Sr8Cu7ZnF32 in Immm by r²SCAN+U => density 4.45 g/cm³, energy above competing phases 8 meV/atom